[rev-vdW-DF2] loss of one N atom from adsorbed CHCHN to the surface, forming C2H2* and N*, on Al-terminated Ni2Al3(10-11) (remark: the surface itself rearranges; a much lower path may exist): C-N bond length in the transition state (breaking bond) = 1.79 Å, ν‡ (magnitude of the imaginary frequency, fixed slab) = 254 1/cm, Q_ads^TS (Bader, net) = -3.63 e, change in forward activation energy on including zero-point energy = -0.10 eV